Simulation summary

* Y2AgAl (P4/mmm): DFT (r2SCAN) C_abs/V of a small sphere in water (400–700 nm) 19 μm²/μm³, C_abs/V of a small sphere in water (700–1350 nm) 6.6 μm²/μm³
* TbH3 (P-3c1): DFT (r2SCAN) C_abs/V of a small sphere in water (400–700 nm) 3.9 μm²/μm³, C_abs/V of a small sphere in water (700–1350 nm) 0.01 μm²/μm³
* BaCa2Pt9 (R-3m): DFT (r2SCAN) C_abs/V of a small sphere in water (400–700 nm) 16 μm²/μm³, C_abs/V of a small sphere in water (700–1350 nm) 4.2 μm²/μm³
* Y2PdSi3 (Imm2): DFT (r2SCAN) C_abs/V of a small sphere in water (400–700 nm) 15 μm²/μm³, C_abs/V of a small sphere in water (700–1350 nm) 5.9 μm²/μm³
* SrZn3Al4 (P4/mmm): DFT (r2SCAN) C_abs/V of a small sphere in water (400–700 nm) 9.7 μm²/μm³, C_abs/V of a small sphere in water (700–1350 nm) 6.0 μm²/μm³
* La2Zn2Al (C2/m): DFT (r2SCAN) C_abs/V of a small sphere in water (400–700 nm) 17 μm²/μm³, C_abs/V of a small sphere in water (700–1350 nm) 4.9 μm²/μm³
* Pd7AgGa2 (I4/mmm): DFT (r2SCAN) C_abs/V of a small sphere in water (400–700 nm) 19 μm²/μm³, C_abs/V of a small sphere in water (700–1350 nm) 5.4 μm²/μm³
* Fr2In3 (I4/mmm): DFT (r2SCAN) C_abs/V of a small sphere in water (400–700 nm) 19 μm²/μm³, C_abs/V of a small sphere in water (700–1350 nm) 3.3 μm²/μm³
* YRhAl (Pnma): DFT (r2SCAN) C_abs/V of a small sphere in water (400–700 nm) 16 μm²/μm³, C_abs/V of a small sphere in water (700–1350 nm) 4.8 μm²/μm³
* YbRh2 (Fd-3m): DFT (r2SCAN) C_abs/V of a small sphere in water (400–700 nm) 16 μm²/μm³, C_abs/V of a small sphere in water (700–1350 nm) 2.9 μm²/μm³
* La4P3 (I-43d): r2SCAN+rVV10 C_abs/V of a small sphere in water (400–700 nm) 16 μm²/μm³, C_abs/V of a small sphere in water (700–1350 nm) 9.3 μm²/μm³
* YIrPtGe2 (P4/nmm): DFT (r2SCAN) C_abs/V of a small sphere in water (400–700 nm) 17 μm²/μm³, C_abs/V of a small sphere in water (700–1350 nm) 5.9 μm²/μm³